Calculated properties

Formula & Symmetry & System & Method & Calculated widest band gap in the vicinity of the Fermi level [eV] & Calculated E_gap (HOMO-LUMO) [eV] & net spin magnetic moment per cell [μ_B] & Largest local magnetic moment (spin contribution) [μ_B] \\
\hline
AgNCO & R3̄ & neutral C vacancy (V_C), 24 atoms per supercell & HSE06 & 2.697 & 2.697 & 2 & 0.510 \\